Simulation summary

crystal; symmetry; method; shear modulus [GPa]; E [GPa]; measured
Co₃MgB₂; P6/mmm, #191; r2SCAN; 126; 317; -
AcO; Fm3̄m, #225; r2SCAN; 55; 141; -
Mg₂CuO₃; P2₁/c, #14; r2SCAN+U+rVV10; 106; 264; -
SrO; P3̄m1, #164; r2SCAN; 54; 135; "SrO (cubic, Fm-3m): Young's modulus = 143 GPa (polycrystal, 293 K); SrO (rock salt, Fm-3m): shear modulus = 59.1 GPa (single crystal, 298 K, Hill average from single-crystal constants, ultrasonic pulse)"
BaSc6Ge2N4; P4/mmm; r2SCAN; 72; 169; -
NaCl-type ThSe; -; r2SCAN+rVV10; 31; 85; -
L21 InAg₂La; -; PBEsol; 23; 63; -
BiO₂; F4̄3m, #216; r2SCAN; 57; 144; -
SnPd₆Mn₃; C2/m, #12; r2SCAN; 60; 160; -
LiP3; P3112; r2SCAN+rVV10; 15; 38; -
Zn₈Sc₂SrK; P6/mmm, #191; r2SCAN+rVV10; 27; 68; -
AlGaCuO₄; P4₁22, #91; r2SCAN+U; 74.2; 199; -
TeSe₃O; P1, #1; r2SCAN+rVV10; 11; 26; -
monoclinic Cu2SiS3; Cc; r2SCAN; 40; 103; -
AlCsSi₃As₄; P2, #3; r2SCAN; 19; 47; -
W₂O₅; P2/m, #10; r2SCAN+U; 80; 214; -